DFT results

According to r²SCAN+rVV10, one Se atom on free-standing graphene with a divacancy (remark: bonds of the sheet break open; only between two bound sites, not for getting free) has a zero-point vibrational correction to the crossing barrier from the adsorbed minimum of -0.01 eV.

According to DFT-r2SCAN, a Zn atom (neighbours O at 1.97, 1.97, 2.03 and 2.07 Å; nearest metal Ga at 2.78 Å; 2.9 Å from the defect) at interstitial H (charge +1; as a hydroxyl; nearest metals Ga at 2.5 Å, Ga at 2.5 Å, Zn at 2.9 Å, In at 3.0 Å and In at 3.9 Å) in amorphous 1:2:1 indium-gallium-zinc oxide (remark: such values missed their lab check; a learned potential made the glass) has a nuclear quadrupole coupling constant C_Q of ⁶⁷Zn of -20.4 MHz and an EFG tensor asymmetry of 0.84.

According to r²SCAN+rVV10 with HSE06 band edges, Pd substituting for Al in In3AlAs4 (space group #215) (alloy with ordered site occupancies) has a q_min (lowest stable charge state) of -1 e.

According to r²SCAN+rVV10, the etch step (*Ge)(*Si)(*SiH)GeH + HCl(g) → (*Ge)(*Si)GeHCl + *SiH2 (HCl breaking the Ge-Si dimer bond) on H-terminated Si0.5Ge0.5(100)-(2×1) with one H per dimer atom (reacting Ge (pre-reaction bonds Ge–H 1.54, Ge–Si 2.40/2.46, Ge–Ge 2.44 Å), 2.46 Å bond broken, 1.22 nm² slab cell) (remark: one random arrangement of the alloy) has a Ge-Cl distance at the transition state (a bond that the reaction forms) of 3.20 Å, a Si-H distance at the transition state (a bond that the reaction forms) of 1.71 Å, a scissile Cl–H bond length in the transition structure of 1.92 Å, a scissile Ge–Si bond length in the transition structure of 3.02 Å and a lower bound on the wavenumber of the unstable (imaginary) mode at the TS of 651 cm⁻¹.